First-principles data

Within r2SCAN, HfIrRhSn (I-4m2) is found to have an E_form of -0.8 eV per atom.
tetragonal Sr2IrCu3Ga4 (P-4m2, tetragonal) was studied in r2SCAN+SOC, where its density of states within about 0.4 eV of the Fermi energy equals 0.467 states/eV per atom.
Within vdW-DF3-opt2, the trigonal Sc2HfIr2 (11-20) surface (P-3m1, trigonal) (6.7 Å film) is found to have a density of states within about 0.2 eV of the Fermi energy of 0.897 states/eV per atom.
Within HSE06, rhombohedral La2ZnPtO6 (R-3, rhombohedral) is found to have a calculated minimum direct energy gap of 3.526 eV.
monoclinic Sb6Se6TeS2 (Cm, monoclinic) was studied in MACE-MPA-0+D3(BJ) (machine-learned potential), where its isotropic shear modulus μ (Hill approximation) equals 14.61 GPa, its modulus of elasticity (Hill average) equals 38.18 GPa, its maximum zone-centre vibrational frequency of the computational cell equals 238.8 cm-1, its mixing enthalpy with respect to R3m Sb2Se2Te and R3m Sb2Se2S equals 7.249 meV per atom and its Poisson's ratio νH in the Hill approximation equals 0.306.
Within r2SCAN+SOC, orthorhombic Ir8Cu2Al5Ga (Amm2, orthorhombic) (remark: doubtful: it includes the strain energy of another functional's geometry) is found to have an E_form of -0.7 eV per atom.
Within HSE06, a Sn dopant on a Ge site (Sn_Ge) in tetragonal Ta2Ge (I4/mcm, tetragonal) (12.5% Sn) is found to have a density of states within about 0.4 eV of the Fermi energy of 0.458 states/eV per atom.
the rhombohedral MgCdSeTe (11-20) surface (R3m, rhombohedral) (4.4 Å film) was studied in HISS+SOC, where its conduction band minimum below the vacuum level equals 3.0 eV.